Computed values

Task: estimate the ωB97M-V/SMD//B3LYP-D4 with 12 explicit outer waters plus a DLPNO-CCSD(T) correction found without them result for the aqueous-phase conversion of [MoO₂(O₂)(OH)]⁻ to [MoO₃(O₂)]²⁻ with release of H⁺ (ligand, in any protonation state: peroxide) (remark: the same calculation in ωB97M-V/SMD missed its lab check; the method's mean absolute error on like measurements is 1.9 log units).
Answer: pK_a at 25 °C 8.3

Q: What does ωB97M-V/SMD//B3LYP-D4 with no outer waters and a literature proton hydration energy give for the ionization of [Co(C₂H₇NO)(H₂O)₄]²⁺ in water to H⁺ and the conjugate base [Co(C₂H₇NO)(OH)(H₂O)₃]⁺ (ligand, in any protonation state: ethanolamine) (remark: this method missed its lab check; the method's mean absolute error on like measurements is 4.1 log units)?
A: The pK_a at 25 °C is 8.5 and the standard reaction free energy ΔG° at 25 °C is 48.7 kJ mol⁻¹.

Q: What does r²SCAN-D4/SMD//B3LYP-D4 with no outer waters and a literature proton hydration energy give for the ionization of [IrCl(H₂O)₅]²⁺ in water to H⁺ and the conjugate base [IrCl(OH)(H₂O)₄]⁺ (remark: the same calculation in ωB97M-V/SMD missed its lab check; the method's mean absolute error on like measurements is 4.0 log units; a structure keeps a stray imaginary mode)?
A: The pK_a at 25 °C is -0.3.

Task: estimate the ωB97M-V/SMD//B3LYP-D4 with 12 explicit outer waters result for the aqueous-phase conversion of [MoO₂(C₆H₆O₇)(OH)]⁻ to [MoO₂(C₆H₅O₇)(OH)]²⁻ with release of H⁺ (ligand, in any protonation state: citrate) (remark: this method missed its lab check; the method's mean absolute error on like measurements is 1.6 log units).
Answer: pK_a at 25 °C 4.4 and standard reaction free energy ΔG° at 25 °C 24.8 kJ mol⁻¹

Q: What does ωB97M-V/SMD//B3LYP-D4 with no outer waters and a literature proton hydration energy give for the ionization of [Fe(C₆H₅N₃)(H₂O)₅]²⁺ in water to H⁺ and the conjugate base [Fe(C₆H₄N₃)(H₂O)₅]⁺ (ligand, in any protonation state: benzotriazole) (remark: this method missed its lab check; the method's mean absolute error on like measurements is 4.1 log units)?
A: The pK_a at 25 °C is 5.1 and the standard reaction free energy ΔG° at 25 °C is 29.2 kJ mol⁻¹.

Q: What does PBE0-D3(BJ)/SMD//B3LYP-D4 with 12 explicit outer waters give for C₂H₃N₃(aq) ⇌ H⁺(aq) + C₂H₂N₃⁻(aq) (ligand, in any protonation state: 1,2,3-triazole) (remark: the method's mean absolute error on like measurements is 1.6 log units)?
A: The pK_a at 25 °C is 7.9.

Q: What does ωB97M-V/SMD//B3LYP-D4 with no outer waters and a literature proton hydration energy give for the aqueous equilibrium C5H2F6O2 ⇌ C5HF6O2⁻ + H⁺ (ligand, in any protonation state: hexafluoroacetylacetonate) (remark: this method missed its lab check; the method's mean absolute error on like measurements is 3.0 log units)?
A: The pK_a at 25 °C is -0.6 and the standard reaction free energy ΔG° at 25 °C is -3.6 kJ mol⁻¹.

Task: estimate the ωB97M-V/SMD//B3LYP-D4 with 12 explicit outer waters result for the dissociation of [Hf(OH)₃(H₂O)₄]⁺ into [Hf(OH)₄(H₂O)₂], H₂O and H⁺ in water (remark: this method missed its lab check; the method's mean absolute error on like measurements is 1.6 log units).
Answer: pK_a at 25 °C 6.0 and standard reaction free energy ΔG° at 25 °C 34.3 kJ mol⁻¹